Computed values

## HfGeSiN4 (Pm)
DFT-PBE results
CBM effective mass: 0.52 m_0

## monoclinic YScGaN3 (C2/m), constrained to the YScAlN3 lattice
DFT-PBE results
CBM effective mass: 0.35 m_0

## Ge3Si13 (Pm), +1.5% biaxial strain in the (001) plane
GFN1-xTB (tight binding) results
CBM effective mass: 0.33 m_0

## orthorhombic Sn9Si3O16 (C222), biaxial ε∥ = -1.5%, (001) plane
DFT-r2SCAN results
CBM effective mass: 0.48 m_0

## monoclinic Cu2InAlO4 (P2/m), ε_biax = -2.4% in the (001) plane, all other strains zero
PBEsol+U results
CBM effective mass: 0.46 m_0

## monoclinic RuO4 (C2/c), biaxial ε∥ = -1.5%, (100) plane
DFT (LDA) results
CBM effective mass: 2.37 m_0

## wurtzite MgS
DFT (LDA) results
CBM effective mass: 0.25 m_0

## rhombohedral InGa3Al2N6 (R3), biaxial ε∥ = +3%, (0001) plane
DFT-PBEsol results
CBM effective mass: 0.17 m_0